Simulation summary

Calculations on BaBi₂O₄ in C2/m with r2SCAN+rVV10 yield a theoretical density of 7.80 g/cm3, an energy relative to competing phases of -11 meV/atom and an energy of cohesion of 4.55 eV atom⁻¹. With phonons alone in r2SCAN, at 300 K, we obtain for Ti₃CAs in Cmcm (spin-orbit: if heavy) a resistivity due to phonon scattering at 300 K, calculated with the r2SCAN functional and any correction for spin-orbit interaction of 33.85 μΩ cm and an electron λ_mfp (300 K, r2SCAN, any SOC correction applied) of 5.7 nm. Calculations on Cu2ZnSiTe2Se2 in Fmm2 with AMSET without the carriers' screening of phonons (r2SCAN's bands fitted to HSE06's, with spin-orbit coupling) yield an n-type Seebeck coefficient S (10¹⁹ cm⁻³, 600 K, AMSET) of -240 μV/K and an electron POP scattering rate at 600 K (undoped crystal) of 40.3 per ps. Calculations on Al4SnSb2Te in I-42m with derived from AMSET without the carriers' screening of phonons (r2SCAN's bands fitted to HSE06's, with spin-orbit coupling), and from the phonons' Boltzmann equation (r2SCAN+rVV10) yield a p-type zT_max at 300 K using the computed κ_lat of 0.0195. With PBEsol, we obtain for the (131) surface plane of Hf₃AlO in Cmcm a surface energy of 1.98 J m-2. With r2SCAN+rVV10, we obtain for Y₃Cu₂ in P4/mbm an enthalpy of formation of -0.14 eV atom⁻¹. Calculations on Na₂HgGeTe₄ in I4̄ with r2SCAN yield a theoretical density of 4.74 g/cm3, an energy relative to competing phases of 48 meV/atom and an energy of cohesion of 2.45 eV atom⁻¹. With r2SCAN+rVV10, we obtain for Tl₂Te₂O₅ in P2₁/c a calculated band gap of 2.81 eV. With r2SCAN, we obtain for CsSrP in P4/nmm a rigidity modulus of 9 GPa and a modulus of elasticity of 24 GPa. With r2SCAN+rVV10, we obtain for MgGa₂SnN₄ in Pc an enthalpy of formation of -0.62 eV atom⁻¹. With HSE06+D3, we obtain for Zn(OH)Cl in P6₃mc a magnetic moment per atom of 0.00 μB/atom. Calculations on Ti3W2MoB4 in Amm2 with r2SCAN yield a volume of 11.4 Å³ per atom.